formula	symmetry	theory	remark	result
AuSbO4	Cmmm, #65	HSE06	-	calculated E_g (direct) 2.67 eV; calculated band gap with SOC 2.67 eV; calculated E_g^dir (with SOC) 2.71 eV
C3H9AlO9	R-3, #148	HSE06	-	calculated E_g (direct) 7.14 eV; calculated band gap with SOC 7.06 eV
Na3Nd2TmTe6	C2/m, #12	r²SCAN+rVV10	4f levels left out	calculated E_g (direct) 1.95 eV; calculated band gap with SOC 1.11 eV; calculated E_g^dir (with SOC) 1.85 eV
Hf2V2O8(SO4)	Cc	HSE06	-	calculated E_g (direct) 4.67 eV; calculated band gap with SOC 4.59 eV; calculated E_g^dir (with SOC) 4.67 eV
KAgBeCl4	P2_1/m, #11	HSE06	-	calculated E_g (direct) 5.18 eV; calculated band gap with SOC 5.07 eV
MgPt(BO3)2	R-3, #148	HSE06	-	calculated E_g (direct) 4.24 eV; calculated band gap with SOC 4.16 eV; calculated E_g^dir (with SOC) 4.28 eV
C2H3InO5	I-42d	HSE06	-	calculated E_g (direct) 6.36 eV; calculated band gap with SOC 6.31 eV
LiTlPdF6	P4_2nm, #102	HSE06	-	calculated E_g (direct) 3.31 eV
Ra3Fe3TaSi2O14	P321, #150	HSE06	-	calculated E_g (direct) 4.26 eV; calculated band gap with SOC 4.08 eV
SrGaAlTe4	P4/nbm, #125	HSE06	-	calculated E_g (direct) 1.56 eV; calculated band gap with SOC 1.33 eV; calculated E_g^dir (with SOC) 1.33 eV
AgCuGaF6	C2/c	HSE06	-	calculated E_g (direct) 3.41 eV
iodine trifluoride	Pnma, #62	HSE06	-	calculated E_g (direct) 3.68 eV; calculated band gap with SOC 3.62 eV; calculated E_g^dir (with SOC) 3.71 eV